Calculated properties

- CsPbLuF6 in P3m1, trigonal: DFT-r2SCAN magnetic moment 0.00 μB/atom
- Pb3HgBr6 in P-3m1, trigonal: r²SCAN+rVV10 magnetic moment 0.00 μB/atom
- BaFeGe2O6 in C2/c, monoclinic: r²SCAN+U magnetic moment 0.00 μB/atom
- Eu2Rh11H6 in P4/mmm: DFT-r2SCAN (remark: the magnetic order is undecided) magnetic moment 0.67 μB/atom
- Y2Mn3Ni in R-3m, rhombohedral: DFT-r2SCAN magnetic moment 0.00 μB/atom
- NbMoCl6 in P1, triclinic: r²SCAN+U+rVV10 (remark: the magnetic order is undecided) magnetic moment 0.00 μB/atom
- Na4FeO5 in P-1: r²SCAN+U magnetic moment 0.00 μB/atom
- Nb3O7 in I-4m2, tetragonal: DFT-PBEsol magnetic moment 0.00 μB/atom